* orthorhombic Bi2SiO5 (space group Cmc21, No. 36), -1.5% biaxial strain in the (100) plane, other dimensions held: PBEsol static dielectric constant 30.9 [observed: unstrained Bi2SiO5 (orthorhombic, Cmc21): static permittivity = 30]
* 10H-ZnS (space group P63mc, No. 186), -1.5% biaxial strain in the (11-20) plane: r²SCAN static dielectric constant 8.3 [observed: unstrained ZnS (sphalerite, F-43m): static permittivity = 8.37 (298 K, at 10 kHz)]
* tetragonal CdSiN2 (space group I-42d, No. 122), +2.4% biaxial strain in the (001) plane, other dimensions held: SOGGA static dielectric constant 12.6
* rhombohedral sodium niobium oxide (Na7NbO6) (space group R3, No. 146): r²SCAN static dielectric constant 12.4
* trigonal KCsSeS (space group P3m1, No. 156): PBEsol static dielectric constant 6.3
* monoclinic Mg2S3O (space group P21, No. 4): PBEsol static dielectric constant 12.4
* Mg3Zn4O7 (space group R3m), +2% biaxial strain in the (0001) plane: r²SCAN static dielectric constant 7.8
* monoclinic GaAlSb2O8 (space group P2, No. 3), +1% biaxial strain in the (001) plane: r²SCAN static dielectric constant 11.9